Computed values

We ran TM on Al3SbAs2 [P-3m1] (P3m1 order with 17% unlike pairs) and found that its energy of formation is -0.13 eV per atom.
When Tm5Ni2Tl2 [Pbam] is calculated with PBE, the energy of formation is -0.36 eV per atom.
We ran AM05 on ZrMo3V2N6 [P3m1] (remark: doubtful: it includes the strain energy of another functional's geometry) and found that its energy of formation is -1.06 eV per atom.
We ran rev-vdW-DF2 on TiPt4SSe9 [P3m1] and found that its energy of formation is -0.54 eV per atom.